crystal, case, theory, remark, result
amorphous indium gallium zinc oxide with an atomic ratio of In:Ga:Zn = 3:1:2, "O atom (bonded to 1 In, 1 Ga and 1 Zn at 1.87 to 2.13 Å), quenched structure 5, no defects", r2SCAN meta-GGA, such values missed their lab check; a learned potential made the glass, ¹⁷O quadrupole coupling C_Q (eQV_zz/h) 3.49 MHz; electric-field-gradient (EFG) asymmetry η 0.81
amorphous indium gallium zinc oxide with an atomic ratio of In:Ga:Zn = 1:3:6, "O atom (bonded to 1 In, 1 Ga and 2 Zn; 3.99 Å from the defect) at interstitial H (charge +1; as a hydroxyl; nearest metals Zn at 2.4 Å, Zn at 2.5 Å, Zn at 2.7 Å, Ga at 2.9 Å and In at 2.9 Å)", LAK on r²SCAN geometries, such values missed their lab check; a learned potential made the glass, ¹⁷O quadrupole coupling C_Q (eQV_zz/h) -3.02 MHz
amorphous InGaZnO₄ (a-InGaZnO₄), "O atom (bonded to 2 In and 1 Zn; 3.80 Å from the defect) at interstitial H (charge +1; as a hydroxyl; nearest metals Ga at 2.3 Å, Ga at 2.4 Å, Zn at 2.6 Å, Zn at 2.6 Å and Ga at 2.9 Å)", r2SCAN meta-GGA, such values missed their lab check; a learned potential made the glass, ¹⁷O quadrupole coupling C_Q (eQV_zz/h) 3.53 MHz; electric-field-gradient (EFG) asymmetry η 0.39
amorphous In-Ga-Zn oxide (In:Ga:Zn = 1:1:2), "O atom (bonded to 1 Ga and 2 Zn; 3.34 Å from the defect) at an O vacancy holding two H (charge +2; as one H on metal and a hydroxyl; the missing O was bonded to 2 In and 2 Zn; nearest metals In at 2.0 Å, Zn at 2.5 Å, In at 2.8 Å, Zn at 3.1 Å and Zn at 3.5 Å)", r2SCAN meta-GGA, such values missed their lab check; a learned potential made the glass, ¹⁷O quadrupole coupling C_Q (eQV_zz/h) 5.03 MHz; electric-field-gradient (EFG) asymmetry η 0.57
amorphous Ga-Zn oxide (Ga:Zn = 1:1), "O atom (bonded to 2 Ga and 1 Zn; to 1 Ga and 2 Zn without the defect; 3.46 Å from the defect) at an O vacancy (charge +2; the missing O was bonded to 1 Ga and 3 Zn; nearest metals Ga at 2.5 Å, Zn at 2.6 Å, Zn at 2.7 Å, Zn at 2.8 Å and Ga at 3.6 Å)", r2SCAN meta-GGA, such values missed their lab check; a learned potential made the glass; includes a lasting rearrangement of the glass, ¹⁷O quadrupole coupling C_Q (eQV_zz/h) -4.78 MHz; electric-field-gradient (EFG) asymmetry η 0.51
amorphous indium gallium zinc oxide with an atomic ratio of In:Ga:Zn = 1:3:2, "O atom (bonded to 2 Ga and 1 Zn; 2.91 Å from the defect) at interstitial H (charge -1; as H on metal; nearest metals Ga at 1.6 Å, Zn at 2.0 Å, Ga at 2.6 Å, Ga at 2.9 Å and Ga at 3.0 Å)", r2SCAN meta-GGA, such values missed their lab check; a learned potential made the glass; usually not the lowest form at this charge, ¹⁷O quadrupole coupling C_Q (eQV_zz/h) 5.99 MHz; electric-field-gradient (EFG) asymmetry η 0.31
amorphous indium gallium zinc oxide with an atomic ratio of In:Ga:Zn = 4:2:3, "O atom (bonded to 2 In and 2 Zn; 3.14 Å from the defect) at an O vacancy holding two H (charge 0; as two H on metals; the missing O was bonded to 3 In; nearest metals In at 1.9 Å, In at 2.2 Å, In at 2.3 Å, Zn at 2.9 Å and Zn at 3.2 Å)", r2SCAN meta-GGA, such values missed their lab check; a learned potential made the glass, ¹⁷O quadrupole coupling C_Q (eQV_zz/h) 1.95 MHz; electric-field-gradient (EFG) asymmetry η 0.60
amorphous In2O3, "O atom (bonded to 4 In; 3.49 Å from the defect) at an O vacancy (charge +2; the missing O was bonded to 3 In; nearest metals In at 2.2 Å, In at 2.4 Å, In at 2.6 Å, In at 3.2 Å and In at 3.6 Å)", LAK on r²SCAN geometries, such values missed their lab check; a learned potential made the glass, ¹⁷O quadrupole coupling C_Q (eQV_zz/h) 2.04 MHz